Computed values

With rev-vdW-DF2, we obtain for one zirconium atom incorporated on the aluminum sublattice of CoAl at 2.1 Å below the Al/Co-terminated (110) face a Zr height above the topmost atoms of the clean surface of -2.00 angstrom, a Δr(Zr) relative to the lattice site of 0.12 angstrom, a shortest Zr–Co distance of 2.46 angstrom, a shortest Zr–Al distance of 2.87 angstrom, a Bader charge of the zirconium atom of 1.23 e and a maximum relaxation distance of any host atom of 0.17 angstrom.